{"formula": "diffusion of the interstitial N along the Σ3 (111)[1-10] symmetric tilt grain boundary in CsCl-type NiAl", "xc": "PBEsol", "remark": "not checked against measurements", "segregation energy referenced to the identical defect in bulk NiAl (negative values favor segregation) [eV]": -1.15}